Computed values

When Lu2P2PdPt (Cm) is calculated with SOGGA (remark: doubtful: it includes the strain energy of another functional's geometry), the energy of mixing from LuPtP and LuPdP in the P-6m2 structure is -0.025 meV/atom.